DFT results

According to PET-MAD (a learned potential), oxygen on a monolayer of Ag on Pt on Pd(111) at -2% strain has a O adsorption energy at 1/4 ML of -1.05 eV, a O adsorption energy from 1/4 to 1/2 ML of 0.108 eV, a O adsorption energy from 1/2 to 1 ML of 1.65 eV and a upright O vibration at 1/4 ML of 449 cm⁻¹.
According to the mean of r²SCAN and BEEF-vdW, oxygen on Al(111) at -4.8% strain has a O adsorption energy at 1/4 ML of -4.36 eV, a O adsorption energy from 1/4 to 1/2 ML of -4.33 eV, a O adsorption energy from 1/2 to 1 ML of -4.58 eV, a change in work function at 1/4 ML of 0.07 eV, a upright O vibration at 1/4 ML of 428 cm⁻¹ and an energy of swapping the top two layers under oxygen of 0.00 eV/atom.
At the BEEF-vdW (Quantum ESPRESSO, free layers: 2, k points: 12, layers: 4) level, the O/Ti(0001) adsorption system shows a O adsorption energy at 1/4 ML of -5.88 eV, a O adsorption energy from 1/4 to 1/2 ML of -5.54 eV, a change in work function at 1/4 ML of -0.08 eV and a upright O vibration at 1/4 ML of 453 cm⁻¹.
According to HSE06 (our DFT code), oxygen adsorbed on a single atomic layer of aluminum over osmium on palladium (111) has a O adsorption energy at 1/4 ML of -4.56 eV, a O adsorption energy from 1/4 to 1/2 ML of -4.63 eV and a change in work function at 1/4 ML of 0.40 eV.
At the PET-MAD (a learned potential) level, the O/Ru(0001) system at an applied strain of +0.8% shows a O adsorption energy at 1/4 ML of -3.71 eV, a O adsorption energy from 1/4 to 1/2 ML of -3.42 eV, a O adsorption energy from 1/2 to 1 ML of -2.45 eV and a upright O vibration at 1/4 ML of 505 cm⁻¹.
At the PET-MAD (a learned potential) level, the O/Be(0001) system at an applied strain of -3% shows a O adsorption energy at 1/4 ML of -4.31 eV, a O adsorption energy from 1/4 to 1/2 ML of -3.94 eV, a O adsorption energy from 1/2 to 1 ML of -1.44 eV and a upright O vibration at 1/4 ML of 526 cm⁻¹.
At the r²SCAN (our DFT code) level, oxygen chemisorbed on a one-atom-thick silver overlayer on the (111) face of iridium at -2 percent strain shows a O adsorption energy at 1/4 ML of -0.294 eV and a change in work function at 1/4 ML of 1.37 eV.
At the PET-MAD (a learned potential) level, the Al/Mo/V(110) surface (one Al layer) with adsorbed oxygen shows a O adsorption energy at 1/4 ML of -5.12 eV, a O adsorption energy from 1/4 to 1/2 ML of -4.96 eV, a O adsorption energy from 1/2 to 1 ML of -5.82 eV and a upright O vibration at 1/4 ML of 409 cm⁻¹.
At the BEEF-vdW (Quantum ESPRESSO, free layers: 2, layers: 4) level, the O/V(110) system at an applied strain of +5% shows a O adsorption energy at 1/4 ML of -5.15 eV and a change in work function at 1/4 ML of 0.03 eV.
At the PET-MAD (a learned potential) level, O on Ru–Pd–Ru(0001) under +6% strain shows a O adsorption energy at 1/4 ML of -4.63 eV, a O adsorption energy from 1/4 to 1/2 ML of -3.79 eV, a O adsorption energy from 1/2 to 1 ML of -3.08 eV and a upright O vibration at 1/4 ML of 375 cm⁻¹.
According to HSE06 (our DFT code, free layers: 2, k points: 12, layers: 4), the O/Rh(111) adsorption system has a O adsorption energy at 1/4 ML of -1.83 eV and a change in work function at 1/4 ML of 0.95 eV.
At the r²SCAN (VASP) level, the O/Fe(110) system at an applied strain of -1% shows a O adsorption energy at 1/4 ML of -3.61 eV, a O adsorption energy from 1/4 to 1/2 ML of -2.35 eV, a O adsorption energy from 1/2 to 1 ML of -1.36 eV, a change in work function at 1/4 ML of 0.28 eV and a upright O vibration at 1/4 ML of 492 cm⁻¹.
At the BEEF-vdW (Quantum ESPRESSO) level, oxygen on Ag(111) at +3% strain shows a O adsorption energy at 1/4 ML of -0.314 eV, a O adsorption energy from 1/4 to 1/2 ML of 0.538 eV, a change in work function at 1/4 ML of 1.2 eV and a upright O vibration at 1/4 ML of 314 cm⁻¹.
At the PET-MAD (a learned potential) level, the O/Cu(111) system at an applied strain of +10% shows a O adsorption energy at 1/4 ML of -3.17 eV, a O adsorption energy from 1/4 to 1/2 ML of -2.14 eV, a O adsorption energy from 1/2 to 1 ML of -0.416 eV and a upright O vibration at 1/4 ML of 191 cm⁻¹.
According to r²SCAN (VASP, four layers), oxygen on a monolayer of Pt on Ir on Pt(111) at -4.5% strain has a O adsorption energy at 1/4 ML of -0.758 eV, a O adsorption energy from 1/4 to 1/2 ML of 0.0701 eV, a change in work function at 1/4 ML of 0.39 eV and a upright O vibration at 1/4 ML of 508 cm⁻¹.
At the r²SCAN (VASP, four layers) level, the monolayer Mo/Re(0001) surface with adsorbed oxygen shows a O adsorption energy at 1/4 ML of -4.54 eV, a O adsorption energy from 1/4 to 1/2 ML of -4.41 eV, a change in work function at 1/4 ML of -0.11 eV and a upright O vibration at 1/4 ML of 528 cm⁻¹.